DFT results

Compound & Functional & Remark & Result \\
\hline
SiGe/Dy0.8Si0.2O1.6 interface & r2SCAN with hybrid band edges & a learned potential made the glass; this method failed its lab check; 4f levels left out & conduction band offset (barrier for electrons) 2.216 eV; valence band offset (barrier for holes) 3.025 eV \\
Ccce AuSn4(001) on Fd-3m Si(111) & r2SCAN+rVV10 & - & shortest film–substrate distance 2.44 Å \\